Computed values

Within DFT-HSE06, Ag10Au2AlSn3 in No. 99 (middle one of the dopant pairs) (remark: doubtful) is found to have a density of electronic states g(E) within roughly 0.4 eV on either side of the Fermi level of 0.236 states/eV per atom. MoW5Fe2S8 in No. 1 was studied in DFT-PBEsol, where its density of electronic states g(E) within roughly 0.4 eV on either side of the Fermi level equals 0.494 states/eV per atom, its electron spin polarization in an energy window around E_F equals -16.83 %, its largest local spin magnetic moment μ_spin equals 2.778 μB and its energy of mixing ΔE_mix (reference states: Mo3FeS4 and W3FeS4, both in space group P-1) equals -3.364 meV/atom. Within rVV10, the Cl_S defect (site 2 of 2) in Hf3TiS4Se4 in No. 164 (sublattice concentration 1/12) is found to have a ΔE_sub of -0.10 eV. Within DFT-r2SCAN, a neutral O vacancy (site 2 of 2) in BaO2 in Cmce (24-atom cell) is found to have a mean outward NN displacement Δr around the defect of -1.169 Å and a displacement d_max of the most displaced host atom of 1.176 Å. Within r2SCAN+rVV10, the Sn_i^{0} defect in Pb4SnS4Se in No. 12 (30-atom supercell, referenced to the pure elements) is found to have an E_f of 2.76 eV. Within v2-sregTM, a neutral S vacancy (4-fold site) in MnCr2S4 in P-1 (28-atom cell) is found to have a net μ_spin per cell of 0.006 μB and a largest local spin magnetic moment μ_spin of 3.931 μB. Within HISS, the C_i^{0} defect in HfZrCS in No. 164 (32-site supercell) is found to have a density of electronic states g(E) within roughly 0.4 eV on either side of the Fermi level of 0.192 states/eV per atom. Within DFT-PBEsol, a (001)-oriented NiCu surface in No. 12 (4.2-Å-thick slab) is found to have a WF of 4.70 eV. Within r2SCAN+D3(BJ), a sheet of Ga4Se3S in C2/m (3 layers) is found to have a m_e* of 0.26 m0. Within DFT (LDA), a (10-10)-oriented PtNi3 surface in No. 166 (6.8-Å-thick slab) (remark: doubtful: it includes the strain energy of another functional's geometry) is found to have a surface energy γ of 2.66 J/m². Within DFT-HSE06, a (100)-oriented SrMgAu5 surface in No. 119 (10.7-Å-thick slab) (remark: doubtful: it includes the strain energy of another functional's geometry) is found to have a surface energy γ of 0.90 J/m². Within DFT-PBEsol, Zr substituting for Au in B11 TiAu in P4/nmm (1 in 16) is found to have a density of electronic states g(E) within roughly 0.4 eV on either side of the Fermi level of 0.729 states/eV per atom. a (110)-oriented Ti3Pd2 surface in No. 123 (4.0-Å-thick slab) was studied in DFT-r2SCAN, where its surface energy γ equals 1.83 J/m². The (10-10) surface of GdAuSn in P63mc (4.0 Å film) was studied in DFT-HSE06, where its density of electronic states g(E) within roughly 0.2 eV on either side of the Fermi level equals 0.504 states/eV per atom, its electron spin polarization in an energy window around E_F equals -4.76 % and its largest local spin magnetic moment μ_spin equals 7.279 μB. The (110) surface of PtAu3 in Pmmm (9.3 Å film) was studied in EAM (force field), where its surface energy γ equals 0.58 J/m². A two-dimensional crystal of ScInS3 in No. 36 (thickness of 2 layers) was studied in HSE06+D3, where its calculated minimum direct energy gap equals 3.056 eV. In2SnGeTe4 in No. 10 was studied in r2SCAN+SOC, where its ΔH_f equals -0.23 eV per atom. Within DFT-HSE06, the S_Se defect in chalcopyrite AgAlSe2 in No. 122 (sublattice concentration 1/16) is found to have an a-axis length of 5.996 Å, a lattice parameter c of 10.94 Å, an average distance from the dopant site to its 4 nearest neighbors of 2.435 Å and a volumetric strain based on volume per atom of -0.926 %. Within PET-OMat-S (machine-learned potential), Zr4CoPt in No. 97 is found to have an average volume per atom of 19.5 Å³ per atom. Within HISS, a (100)-oriented YZrAs surface in No. 139 (6.1-Å-thick slab) (remark: doubtful: it includes the strain energy of another functional's geometry) is found to have a surface energy γ of 1.48 J/m². YLu3Sc4In4O2 in No. 38 was studied in DFT-r2SCAN, where its average nearest-neighbor distance for lutetium atoms equals 2.572 Å. Ti3Ir2In3 in No. 189 was studied in SOGGA, where its density of electronic states g(E) within roughly 0.4 eV on either side of the Fermi level equals 0.535 states/eV per atom. a (100)-oriented WPtNi surface in No. 107 (5.4-Å-thick slab) was studied in vdW-DF3-opt2, where its surface energy γ equals 2.76 J/m². Hf5Te6Se2 in No. 12 was studied in DFT-PBEsol, where its average volume per atom equals 26.7 Å³ per atom. Within DFT-PBEsol, Al2Ga2PAs2Sb in No. 1 is found to have a m_e* of 0.12 m0. The Te_Se defect (next to 1 In and 3 Sn) in In3Sn3Se8 in No. 166 (sublattice concentration 1/16) was studied in DFT-PBEsol, where its ΔE_sub equals 0.47 eV. Within r2SCAN+SOC, a (110)-oriented HgSnBi2 surface in No. 225 (5.4-Å-thick slab) (remark: doubtful) is found to have a density of electronic states g(E) within roughly 0.2 eV on either side of the Fermi level of 0.403 states/eV per atom. Within DFT-PBEsol, Sc5Sb3AsS in No. 44 is found to have an average volume per atom of 22.1 Å³ per atom. The (110) surface of TiRu2Ni3Al4 in P4mm (8.4 Å film) was studied in SevenNet-l3i5 (machine-learned potential), where its surface energy γ equals 1.80 J/m². Within DFT-HSE06, Ca substituting for Ba (site 2 of 2) in BaGaGe in P63/mmc (1 in 12) is found to have a ΔE_sub of 0.38 eV. trigonal K2SiH6 was studied in MS1, where its calculated minimum direct energy gap equals 2.739 eV. Within BEEF-vdW, Ga substituting for Ge (site 2 of 4) in SnGe5 in C2221 (1 in 20) (remark: doubtful: it includes the strain energy of another functional's geometry) is found to have a ΔE_sub of 0.02 eV.